First-principles data

HSE06+D3(BJ) predicts that VTeSe (P2/m) (remark: doubtful: the cell and its end members may not have kept one structure) has an E_mix (ref. VTe2 and VSe2, both P-3m1) of -18.43 meV/atom.